Cd4MnTe4Se [I-4]
functional: r2SCAN+rVV10
ΔEf: -0.56 eV per atom

CuGaAl4Se8 [P-42m]
functional: DFT-r2SCAN
ΔEf: -0.87 eV per atom

SrPd2Ga [R-3m]
functional: DFT-r2SCAN
ΔEf: -0.76 eV per atom

SrPd2Al2 [P4/nmm]
functional: DFT-r2SCAN
ΔEf: -0.77 eV per atom